DFT results

According to r2SCAN+rVV10, the (100) surface of TaIrSn (F-43m) has a surface energy γ of 2.84 J/m^2.

At the rev-vdW-DF2 level, Nb7PdSe (P4/nmm) shows an E_f of -0.25 eV/atom.

According to r2SCAN+U+rVV10, CuAl2Si4O12 (C2) has an E_f of -2.88 eV/atom.

At the r2SCAN level, NiPd3S4 (P4_2/m) shows a V/N of 16.7 Å3/atom.